- BaMg2P2 (0001) (P-3m1) on a NiBr2 (0001) (R-3m) substrate: r2SCAN+rVV10 W_sep 0.358 J/m2, shortest nearest-neighbor distance across the interface 2.99 Å, interfacial dipole shift -1.03 eV
- I41/amd Sn(101) on P63/mcm Ti5Si3(10-11), fit 2: r2SCAN+rVV10 W_sep 2.57 J/m2, shortest nearest-neighbor distance across the interface 2.73 Å, ΔΦ (Sn relative to Ti5Si3) 0.535 eV
- CaF2 (110) (Fm-3m) on a Bi2MgO6 (110) (P4_2/mnm) substrate: r2SCAN+rVV10 W_sep 0.914 J/m2, shortest nearest-neighbor distance across the interface 2.11 Å, interfacial dipole shift -2.07 eV
- Y2Ti2O7 (110) (Fd-3m) on a Ge (110) (Fd-3m) substrate: r2SCAN+rVV10 W_sep 0.805 J/m2, shortest nearest-neighbor distance across the interface 1.92 Å, interfacial dipole shift -1.26 eV
- Cmcm CrB(010) on P63mc MoN(10-10): r2SCAN+rVV10 W_sep 5.42 J/m2, shortest nearest-neighbor distance across the interface 1.84 Å, ΔΦ (CrB relative to MoN) -0.0457 eV
- NbN (10-10) (P-6m2) on a SrMg (100) (Pm-3m) substrate, fit 3: r2SCAN+rVV10 W_sep 1.87 J/m2, shortest nearest-neighbor distance across the interface 2.73 Å, ΔΦ (NbN relative to SrMg) 2.68 eV
- I-42d ZnSnAs2(110) on C2/m As2Te3(201): r2SCAN+rVV10 W_sep 0.348 J/m2, shortest nearest-neighbor distance across the interface 2.62 Å, interfacial dipole shift 0.396 eV
- BaF2 (111) (Fm-3m) on a XeF3 (10-1) (P2_1/c) substrate: r2SCAN+rVV10 W_sep 0.222 J/m2, shortest nearest-neighbor distance across the interface 2.58 Å, interfacial dipole shift 0.0221 eV